Simulation summary

r2SCAN meta-GGA predicts that Gd₂CCl (space group R3̄m) has a Gd-5d N(EF) per eV per Gd atom of 0.42, a Gd-4f N(EF) per eV per Gd atom of 0.019, a C-2p N(EF) per eV per C atom of 0.035 and a Cl-3p N(EF) per eV per Cl atom of 0.018.
r2SCAN meta-GGA gives MgZrRhZn intermetallic (space group F4̄3m) a Zr-4d N(EF) per eV per Zr atom of 1.39, a Rh-4d N(EF) per eV per Rh atom of 0.45 and a Zn-3d N(EF) per eV per Zn atom of 0.025.
r2SCAN meta-GGA gives RhPtCuIn intermetallic (space group F4̄3m) a Rh-4d N(EF) per eV per Rh atom of 0.45, a Pt-5d N(EF) per eV per Pt atom of 0.17, a Cu-3d N(EF) per eV per Cu atom of 0.14, an In-5s N(EF) per eV per In atom of 0.027 and an In-5p N(EF) per eV per In atom of 0.12.
r2SCAN meta-GGA gives La₃Ni₂Zn intermetallic (space group P2₁/c) a La-5d N(EF) per eV per La atom of 0.89, a La-4f N(EF) per eV per La atom of 0.10, a Ni-3d N(EF) per eV per Ni atom of 0.30 and a Zn-3d N(EF) per eV per Zn atom of 0.011.
r2SCAN+rVV10 predicts that La₆CTe₅ (space group C2/m) has a La-5d N(EF) per eV per La atom of 0.90, a La-4f N(EF) per eV per La atom of 0.12, a C-2p N(EF) per eV per C atom of 0.057, a Te-5s N(EF) per eV per Te atom of 0.005 and a Te-5p N(EF) per eV per Te atom of 0.073.
r2SCAN meta-GGA gives Ca₂In₂Ga intermetallic (space group C2/m) a Ca-3d N(EF) per eV per Ca atom of 0.23, an In-5s N(EF) per eV per In atom of 0.023, an In-5p N(EF) per eV per In atom of 0.31, a Ga-4s N(EF) per eV per Ga atom of 0.010 and a Ga-4p N(EF) per eV per Ga atom of 0.21.
r2SCAN meta-GGA predicts that Ag3Au (space group Pmmn) has an Ag-4d N(EF) per eV per Ag atom of 0.041 and an Au-5d N(EF) per eV per Au atom of 0.061.
r2SCAN meta-GGA gives Ni₅Zn₂ intermetallic (space group Cccm) a Ni-3d N(EF) per eV per Ni atom of 1.05 and a Zn-3d N(EF) per eV per Zn atom of 0.016.
r2SCAN meta-GGA gives CoPtBe₂ intermetallic (space group Fm3̄m) a Co-3d N(EF) per eV per Co atom of 0.46 and a Pt-5d N(EF) per eV per Pt atom of 0.11.
r2SCAN meta-GGA gives BaCa₃Mg intermetallic (space group Pm3̄m) a Ba-5d N(EF) per eV per Ba atom of 1.27 and a Ca-3d N(EF) per eV per Ca atom of 0.68.
r2SCAN+rVV10 gives lanthanum tin bismuth telluride (La₆SnBi₂Te₃) (space group C2/m) a La-5d N(EF) per eV per La atom of 0.56, a La-4f N(EF) per eV per La atom of 0.094, a Sn-5s N(EF) per eV per Sn atom of 0.002, a Sn-5p N(EF) per eV per Sn atom of 0.13, a Bi-6s N(EF) per eV per Bi atom of 0.002 and a Bi-6p N(EF) per eV per Bi atom of 0.084.
r2SCAN meta-GGA gives BaScMg₂ intermetallic (space group P4/mmm) a Ba-5d N(EF) per eV per Ba atom of 1.05 and a Sc-3d N(EF) per eV per Sc atom of 1.22.
r2SCAN meta-GGA predicts that LaNiRhSbP (space group P4/nmm) has a La-5d N(EF) per eV per La atom of 0.38, a La-4f N(EF) per eV per La atom of 0.082, a Ni-3d N(EF) per eV per Ni atom of 0.60, a Rh-4d N(EF) per eV per Rh atom of 0.24, a Sb-5s N(EF) per eV per Sb atom of 0.016 and a Sb-5p N(EF) per eV per Sb atom of 0.33.
r2SCAN meta-GGA predicts that CaNi2Cu10 (space group Fmmm) has a Ca-3d N(EF) per eV per Ca atom of 0.23, a Ni-3d N(EF) per eV per Ni atom of 0.76 and a Cu-3d N(EF) per eV per Cu atom of 0.10.
r2SCAN+rVV10 gives mercury protactinium chloride (Hg₃PaCl₆) (space group C2/m) a Hg-5d N(EF) per eV per Hg atom of 0.004, a Pa-6d N(EF) per eV per Pa atom of 0.008, a Pa-5f N(EF) per eV per Pa atom of 0.076 and a Cl-3p N(EF) per eV per Cl atom of 0.004.
r2SCAN+rVV10 predicts that La₂PTe (space group R3m) has a La-5d N(EF) per eV per La atom of 1.14, a La-4f N(EF) per eV per La atom of 0.086, a P-3p N(EF) per eV per P atom of 0.055, a Te-5s N(EF) per eV per Te atom of 0.005 and a Te-5p N(EF) per eV per Te atom of 0.072.